Calculated properties

[r²SCAN] Cu2Al3 (P-3m1, no. 164), freestanding 2.91 nm (10-10) film, 25-layer slab, Al-terminated on both sides (remark: not checked against measurements): excess energy over the bulk crystal (0 K, surplus atoms referred to Al metal) = 0.088 eV/atom, excess energy per nominal surface area (0 K, surplus atoms referred to Al metal) = 1.42 J/m²
[PBEsol on HSE06 geometries] InGaZnO4 (P2/m), Os on Ga's site, Ga and Zn ordered in rows, charge 0, spin 3/2, about Cs symmetry, nucleus: Zn with 4 O at 1.96 to 2.01 Å, 3.54 Å from the atom with the most spin, mean of 2 alike (remark: the sign means little, as η is near 1): quadrupole coupling eQVzz/h of ⁶⁷Zn = 5.77 MHz
[r²SCAN] gallium zinc oxide (amorphous, 1 Ga per 5 Zn), Zn atom (bonded to 4 O; 3.64 Å from the defect) at an O vacancy holding two H (charge 0; as two H on metals; the missing O was bonded to 1 Ga and 3 Zn; nearest metals Ga at 1.8 Å, Zn at 2.0 Å, Zn at 2.7 Å, Zn at 2.8 Å and Zn at 3.1 Å) (remark: not checked against measurements; a learned potential made the glass; with the core hole its sign may differ): initial-state Zn 1s binding-energy shift (relative to its element's mean in the defect-free film) = 0.00 eV, initial-state Zn 1s binding-energy shift (relative to the same atom without the defect) = 0.20 eV
[r²SCAN] Co on the Ni site at the (111) twin boundary in MnP-type NiSi, 1.14 nm² per solute atom (remark: not checked against measurements): segregation energy from a substitutional site in bulk NiSi (negative if bound) (most stable site) = 0.05 eV
[r2SCAN+rVV10//rev-vdW-DF2] reaction Ru(EtCp)(dmpd)* → Ru(CH3C(CH2)CHC(CH2)CH2)(EtCp)* + H* on Ru(10-15) precovered with 5.9 NH per nm², 1.69 nm² cell, dmpd: 2,4-dimethylpentadienyl (remark: the same calculation in rev-vdW-DF2 missed its lab check on clean surfaces' barriers; the layer rearranges into a higher form than its reference, and a lower one may exist; the barrier may be far too high, as the path may not begin at the reactant's lowest pose; the search may have missed a lower arrangement of the layer): activation barrier from the adsorbed reactant = 1.34 eV
[rev-vdW-DF2] CH3C(O)CC(CH3)O adsorbed on Co/Si-terminated CoSi2(110) (remark: this method missed its lab check; the surface itself rearranges): formation energy (against CH4(g), H2O(g) and H2(g)) = 4.03 eV
[r2SCAN+rVV10] β-Si3N4(0001) with 6.0 Cl and 6.0 NH per nm², etch step (*N)SiCl3 + Cl2(g) → *NCl + SiCl4(g) (Cl2 breaking the last Si-N back bond; once the site has reacted with 2 HCl), 1.50 nm² cell (remark: includes the strain of a crowded layer; charges from the smooth valence density): Bader charge of the reacting Si atom at the transition state = 2.79 e, Bader charge of the reacting N atom at the transition state = -1.79 e
[binary-encounter-Bethe (BEB) theory on G0W0 levels//ωB97X-D3(BJ)] gaseous acac, name: the neutral radical of the acetylacetonato ligand (remark: not checked against measurements): electron energy at the peak of the ionization cross section = 83 eV
[r2SCAN with half a core hole] indium gallium oxide (amorphous, 2 In per 1 Ga), O atom (neighbours Ga at 1.80 Å (which has 4 O), In at 2.05 Å (6 O), In at 2.11 Å (6 O)), no defects, quench no. 1, restructured to lower energy, spectral broadening 1 eV, energy calibration based on the experimental peak position of ZnO (remark: such values missed their lab check; a learned potential made the glass): onset of the O K-edge absorption (where the cross-section reaches 0.25 Mb) = 531.70 eV, centroid of the O K-edge absorption (over 528 to 548 eV) = 539.06 eV, peak energy of the O K-edge absorption (1st of 2 peaks) = 534.3 eV, peak energy of the O K-edge absorption (2nd of 2 peaks) = 540.3 eV
[HSE06] O interstitial in amorphous In-Ga-O (In:Ga = 1:1), at a site where it rests at charge 0 as a peroxide ion, with O bonded to Ga at 1.89 Å, In at 2.21 Å, and O bonded to In at 2.15 Å, Ga at 2.27 Å, In at 2.37 Å (remark: a learned potential made the glass; not checked against measurements, and a related check on crystals missed; a single hole may be bound too weakly; one site in one model): transition level below conduction band (0/-1) = 1.15 eV, transition level below conduction band (-1/-2) = 1.26 eV, transition level above valence band (0/-1) = 1.42 eV, transition level above valence band (-1/-2) = 1.31 eV
[PBEsol on HSE06+D3(BJ) geometries] single-layer WS2 with an amorphous HfO2 overlayer, interstitial H (charge +1; 0.5 Å into the amorphous HfO2 from the interface; nearest its centre are H at 0.0 Å, O at 1.0 Å and O at 2.3 Å) in a stack (remark: atoms' shifts narrowly missed their lab check; one small model of the interface): initial-state S 2p binding-energy shift caused by the defect (one atom 3.7 Å from the defect's centre) = 0.02 eV, initial-state W 4f binding-energy shift caused by the defect (one atom 3.8 Å from the defect's centre) = 0.10 eV, initial-state O 1s binding-energy shift caused by the defect (one atom 3.9 Å from the defect's centre) = 0.30 eV
[ωB97X-D3(BJ)] gas-phase protolysis transition state [VCl4···HN(CH3)2]‡ leading to V(N(CH3)2)Cl3 + HCl, on the doublet surface: magnitude of the imaginary frequency = 865 cm-1, total Hirshfeld charge on the first reactant's atoms = -0.25 e, net spin population on the first reactant's atoms = 1.04